DFT results

Q: What does r2SCAN+rVV10 give for the tetragonal YbNi<sub>4</sub>As<sub>2</sub>(001) surface in P4<sub>2</sub>/mnm, #136 (9.2 Å thick film)?
A: The work function is 4.25 eV.

Task: estimate the r²SCAN result for hexagonal Zr<sub>2</sub>VCo<sub>3</sub> in P6<sub>3</sub>/mmc, #194.
Answer: volume 14.1 Å³/atom